DFT results

crystal & space group & system & method & remark & result & experiment \\
\hline
Hf2ZrSnO8 & Immm & - & MACE-MPA-0 (machine-learned potential) & - & volume per atom 12.9 Å^3/atom & - \\
NaSc3HgSbAs3 & R3m & - & PBE & - & VRH shear modulus G 13.06 GPa; polycrystalline Young's modulus (Hill) 35.61 GPa; ω$_{max}$(Γ) of the simulation cell 285.8 cm-1; mixing energy relative to NaSc$_{3}$HgSb$_{4}$ and NaSc$_{3}$HgAs$_{4}$ in the P-43m structure 1.689 meV/atom & - \\
Pt$_{3}$PO$_{4}$F$_{3}$ & R3 & nitrogen substitutional on oxygen (N$_\text{O}$) (4-fold site), x_N = 12.5% & HSE06 & - & calculated largest gap near E$_{F}$ 2.014 eV; calculated HOMO-LUMO gap 0.000 eV; total spin magnetic moment of the cell 1 μ_B; largest local magnetic moment (spin contribution) 0.203 μ_B & - \\
cobalt nickel silicide CoNi$_{2}$Si$_{6}$ & P-3m1 & germanium substitutional on silicon (Ge$_\text{Si}$) (next to 3 Co, 1 Ni and 6 Si), 1 out of 24 & PBE & - & mean density of states in a window of roughly ±0.4 eV centred on E$_{F}$ 0.212 states/eV per atom & - \\
rutile TiO2 & P42/mnm & (100) surface, 11.5 Å film & PBEsol & - & electron affinity (EA) 5.57 eV & TiO2 (rutile, P42/mnm): electron affinity 3.9 eV (approximate) \\
Li5GaN2Te & P4/mmm & Sb substituting for Te, 1 in 4 & PBE+D3 & doubtful: it includes the strain energy of another functional's geometry & substitutional energy 1.70 eV & - \\
Mg3Zn3S5Se & P3m1 & - & r2SCAN & - & calculated largest gap near E$_{F}$ 2.403 eV; calculated HOMO-LUMO gap 2.403 eV & - \\
titanium orthosilicate & C2/m & (100) facet, film thickness 13.3 Å & r2SCAN & - & ionization potential (IP) 6.02 eV & - \\
ordered InP$_{0.5}$Sb$_{0.5}$ & P3m1 & neutral indium vacancy defect (Vac$_\text{In}$) (next to 3 P and 1 Sb), relative to the pure elements, supercell of 36 atoms & vdW-DF-cx & doubtful: it includes the strain energy of another functional's geometry & formation enthalpy 2.60 eV & - \\
MoOSe & P213 & neutral Mo-on-Se antisite, 24-atom cell & rev-vdW-DF2 & doubtful: the average over energy may be far from the value at the Fermi level itself, and can even change the other way & mean density of states in a window of roughly ±0.4 eV centred on E$_{F}$ 0.800 states/eV per atom & - \\
ScAlInGaO$_{6}$ & R3 & - & r2SCAN & - & volume per atom 10.6 Å^3/atom & - \\
HfZrTi$_{2}$N$_{4}$O$_{2}$ & P1 & - & PBE & doubtful & orientationally averaged effective hole mass (harmonic average) 1.668 m₀ & - \\